Computed values

compound, space group, method, result
HoNi4P2, P4_2/mnm, DFT (r2SCAN), elastic modulus c11 267 GPa; elastic modulus c12 134 GPa; elastic modulus c13 145 GPa; elastic modulus c33 295 GPa; elastic modulus c44 102 GPa; elastic modulus c66 95.3 GPa
MoCoPt6, C2/m, DFT (r2SCAN), elastic modulus c11 386 GPa; elastic modulus c12 211 GPa; elastic modulus c13 176 GPa; elastic modulus c22 363 GPa; elastic modulus c23 223 GPa; elastic modulus c33 386 GPa
Mg8RhAu2, C2/m, DFT (r2SCAN), elastic modulus c44 38.4 GPa; elastic modulus c55 15.6 GPa; elastic modulus c66 30.3 GPa; elastic modulus c15 -5.9 GPa; elastic modulus c25 -0.2 GPa; elastic modulus c35 6.0 GPa
La2NiPtN, P2_1/m, DFT (r2SCAN), elastic modulus c44 25.6 GPa; elastic modulus c55 22.4 GPa; elastic modulus c66 32.8 GPa; elastic modulus c15 10.0 GPa; elastic modulus c25 2.5 GPa; elastic modulus c35 -4.1 GPa
Ag2P2O7, C2/m, DFT (r2SCAN), elastic modulus c46 21.0 GPa
Na3PtH4, Cmcm, DFT (r2SCAN), elastic modulus c11 47.3 GPa; elastic modulus c12 16.5 GPa; elastic modulus c13 13.9 GPa; elastic modulus c22 53.2 GPa; elastic modulus c23 6.2 GPa; elastic modulus c33 59.5 GPa
La4AsPTe2, P2/m, r²SCAN+rVV10, elastic modulus c11 115 GPa; elastic modulus c12 34.8 GPa; elastic modulus c13 51.5 GPa; elastic modulus c22 115 GPa; elastic modulus c23 51.6 GPa; elastic modulus c33 99.1 GPa
BiIn3Se6, P21/m, r²SCAN+rVV10, elastic modulus c11 32.5 GPa; elastic modulus c12 14.1 GPa; elastic modulus c13 19.9 GPa; elastic modulus c22 86.1 GPa; elastic modulus c23 26.9 GPa; elastic modulus c33 95.1 GPa